According to RPBE//rev-vdW-DF2, the dissociation step *Rh(CO)4 → *Rh(CO)3 + *CO on the (111) facet of Rh (remark: this method puts whole depositions too far uphill; a ligand is bound by another atom than usual) has a reaction energy (each species adsorbed separately) of -0.40 eV.

According to HSE06-D3(BJ)//r2SCAN+rVV10 with a ωB97M-V cluster correction, the etch step (*Ge)Si(OH)3 + H2O(g) → *GeH + Si(OH)4(g) (H2O breaking the last Si-Ge back bond; once the site has reacted with 2 H2O) on H-terminated Si0.5Ge0.5(100)-(2×1) with one H per dimer atom (scission of the 2.39 Å bond at the Si with starting bonds Si-O 1.63, 1.64, 1.64 Å and Si-Ge 2.39 Å, in-plane cell area 1.22 nm²) (remark: not checked against measurements; may include the relief of strain in an etched pit; one random arrangement of the alloy) has a reaction energy (from the separated reactants to the separated products) of -0.89 eV, a reaction energy (from the separated reactants to the adsorbed products, before desorption) of -1.34 eV and a desorption energy of the gaseous product of 0.45 eV.

At the optB88-vdW//r2SCAN+rVV10 level, the reaction Hf(NEtMe)4 → C12H31HfN4* + H* (by C-H scission; Hf(NEtMe)4 = tetrakis(ethylmethylamido)hafnium) at a full inhibitor layer of ethanol (bound by EtOH → C2H5O* + ½ H2; 5.7 per nm²) on bare Ru(0001) (1.57 nm² cell) (remark: not checked against measurements; a product has no bond to the surface, and might desorb; the inhibitors move aside, over an unknown barrier) shows a reaction energy (from the separated reactants to the adsorbed products) of 0.51 eV.

According to r2SCAN+rVV10, the reaction C5H7O2* + H2 → Hacac + H* at a full inhibitor layer of acetylacetone (enol) (bound by Hacac + OH* → C5H7O2* + H2O; 2.8 per nm²) on wz-CoO(0001) with 5.7 bridging OH nm⁻², as a model of the native oxide on cobalt (surface cell area 1.40 nm²) (remark: this method missed its lab check on layers' densities and losses) has a reaction energy (from the separated reactants to the adsorbed products) of 1.12 eV, a reaction energy (from the separated reactants to the separated products) of 1.95 eV, a reaction energy (from the separated reactants to the separated products, with the surface annealed) of 1.82 eV and a desorption energy of the gaseous product of 0.83 eV.

At the RPBE//rev-vdW-DF2 level, the reaction Si(CH3)(OC(CH3)(CHC(CH3)(O)))* → acac* + SiCH3* on Cu(111) (acac: acetylacetonate) (remark: not checked against measurements) shows a reaction energy (each species adsorbed separately) of 0.42 eV.

At the RPBE//rev-vdW-DF2 level, Al(CH3)2BrCl* + TaBr4* -> Ta(CH3)Br4* + Al(CH3)BrCl* on Al-terminated Al3Ta (110) (remark: this method puts whole depositions too far uphill) shows a reaction energy (each species adsorbed separately) of 0.71 eV.

According to optB88-vdW//rev-vdW-DF2, the reaction MoBr4* + Si* → MoBr3* + SiBr* on Mo/Si-terminated tetragonal MoSi2(110) (remark: this method puts whole depositions too far uphill) has a reaction energy (each species adsorbed separately) of 0.77 eV.

At the RPBE//rev-vdW-DF2 level, the reaction Hf(NH3)CpCl2* → Hf(NH3)CpCl* + Cl* on Hf/N-terminated HfN(100) (remark: this method puts whole depositions too far uphill; the program warned about an electronic state) shows a reaction energy (each species adsorbed separately) of -0.31 eV.

According to optB88-vdW//rev-vdW-DF2, splitting of chemisorbed SiHCl2 into adsorbed SiHCl and a chlorine adatom on Si-terminated C54-type TiSi2(111) (remark: not checked against measurements) has a reaction energy (each species adsorbed separately) of 0.01 eV.

According to RPBE//rev-vdW-DF2, the dissociation step *COOH → *CO + *OH on the (110) facet of W (remark: not checked against measurements) has a reaction energy (each species adsorbed separately) of -0.98 eV.

At the rev-vdW-DF2//r2SCAN+rVV10 level, the reaction [C4H9S]* + Hf(OtBu)4 → OtBu* + [C4H9S]Hf(OtBu)3 (Hf(OtBu)4 = tetrakis(tert-butoxo)hafnium) at a full inhibitor layer of butanethiol (bound by BuSH + OH* → C4H9S* + H2O; 3.3 per nm²), less one molecule per cell, on OH-terminated amorphous HfO2 (6.7 OH nm⁻²) (surface cell area 1.19 nm²) (remark: not checked against measurements; in the adsorbed product the ligand only bridges to the surface; one patch of a glass that a learned potential made) shows a reaction energy (from the separated reactants to the adsorbed products) of 0.30 eV.

At the optB88-vdW//rev-vdW-DF2 level, SiCl2* → SiCl* + Cl* on the Si-terminated TaSi2(10-12) surface (remark: not checked against measurements) shows a reaction energy (each species adsorbed separately) of -0.60 eV.

According to rev-vdW-DF2, CH2CHCHC* → CHCHCHC* + H* on the Si-terminated Mo3Si(110) surface (remark: not checked against measurements) has a reaction energy (each species adsorbed separately) of 0.22 eV.

According to rev-vdW-DF2, the reaction iPr-amd* → CH3CH(CH3)NCCH3* + CH3CH(CH3)N* on Ni/Si-terminated NiSi(111) (iPr-amd: N,N'-diisopropylacetamidinate) (remark: not checked against measurements) has a reaction energy (each species adsorbed separately) of -0.68 eV.

At the r2SCAN+rVV10//rev-vdW-DF2 level, Ni(CH2CHCH2)* → Ni(CH2CHCH)* + H* on the Si-terminated NiSi2(111) surface (remark: this method puts whole depositions too far uphill) shows a reaction energy (each species adsorbed separately) of 0.84 eV.

At the r2SCAN+rVV10 level, the reaction NH2* + BuSH → SBu* + NH3 (BuSH = butanethiol) on Si(100)-(2×1):NH2,H (one pair per dimer, NH2 confined to one side of the dimer row) (surface cell area 1.18 nm²) (remark: not checked against measurements) shows a reaction energy (from the separated reactants to the adsorbed products) of -0.81 eV, a reaction energy (from the separated reactants to the separated products) of -0.48 eV and a desorption energy of the gaseous product of 0.32 eV.